Simulation summary

amorphous InGaZnO4 generated with a cooling rate of 270 K/ps, O atom (neighbours Ga at 1.84 Å (which has 4 O), Ga at 1.92 Å (4 O), In at 2.24 Å (5 O), In at 2.46 Å (6 O); 3.13 Å from the defect) at an O vacancy (charge +2; the missing O was bonded to 1 In, 1 Ga and 1 Zn; nearest metals Zn at 1.7 Å, In at 2.1 Å, Ga at 2.9 Å, Zn at 3.2 Å and Zn at 3.5 Å), spectral broadening 1 eV, measured ZnO peak used as the energy calibration standard / LAK with a full core hole on r²SCAN geometries (remark: not checked against measurements; a learned potential made the glass; includes a lasting rearrangement of the glass) / O K-edge XAS peak cross-section (1st of 4 peaks) 1.11 Mb / O K-edge XAS peak cross-section (peak 2 of 4) 0.77 Mb / O K-edge absorption cross section at the 3rd of 4 peaks 0.52 Mb / σ_abs at the 4th of 4 O K-edge maxima 0.41 Mb
amorphous In-Zn oxide (In:Zn = 1:3), O atom (neighbours In at 2.16 Å (which has 6 O), In at 2.16 Å (6 O), In at 2.18 Å (5 O), In at 2.32 Å (6 O)), defect-free, quenched sample 1, 1 eV broadening, energy scale calibrated to ZnO's measured peak / r²SCAN with half a core hole (remark: not checked against measurements; a learned potential made the glass) / O K-edge XAS peak cross-section (1st of 2 peaks) 1.11 Mb / O K-edge XAS peak cross-section (peak 2 of 2) 0.93 Mb
amorphous In-Ga-Zn oxide (In:Ga:Zn = 5:1:3), O atom (neighbours Zn at 1.98 Å (which has 5 O), Zn at 2.06 Å (4 O), In at 2.13 Å (5 O), In at 2.17 Å (6 O)), defect-free, quenched sample 1, 1 eV broadening, energy scale calibrated to ZnO's measured peak / r²SCAN with half a core hole (remark: not checked against measurements; a learned potential made the glass) / O K-edge XAS peak cross-section (1st of 3 peaks) 1.08 Mb / O K-edge XAS peak cross-section (peak 2 of 3) 1.22 Mb / O K-edge absorption cross section at the 3rd of 3 peaks 0.77 Mb